Computed values

formula & space group & system & method & frequency below which heat is carried (50%) [cm-1] & frequency below which heat is carried (90%) [cm-1] \\
\hline
B1 BaSe & - & at 300 K & r²SCAN+rVV10 & 62 & 95 \\
SrCaMgSbAs & Cmc21 & at 600 K & r²SCAN+rVV10 & 42 & 117 \\
Sr5NbN5 & Pbcm & at 300 K & r²SCAN & 48 & 134 \\
monoclinic NiCrO4·H2O & C2/c & at 300 K & r²SCAN+U & 65 & 173 \\
tetragonal Cu1 Ti2 & I4/mmm & at 600 K & r²SCAN & 85 & 229 \\
monoclinic As1 Ca2 N1 Zn1 & P21/m & at 600 K & r²SCAN & 50 & 159 \\
SrSi7N10 & Pc & at 300 K & r²SCAN & 266 & 550 \\
Gd6IrO12 & R-3 & at 300 K & r²SCAN & 52 & 125 \\